Calculated properties

When NbBr<sub>5</sub> + CH<sub>3</sub>CH(CH<sub>3</sub>)OH → Nb(CH<sub>3</sub>CH(CH<sub>3</sub>)O)Br<sub>4</sub> + HBr (protonolysis, gas phase) is calculated with ωB97X-D3(BJ), the Nb-Br distance (reacting bond in the first reactant) is 2.45 Å, the Nb-Br Mayer bond order (reacting bond in the first reactant) is 1.16, the Hirshfeld charge on the Nb in the first reactant is 0.61 e, the H-O distance (reacting bond in the second reactant) is 0.96 Å and the H-O Mayer bond order (reacting bond in the second reactant) is 0.98.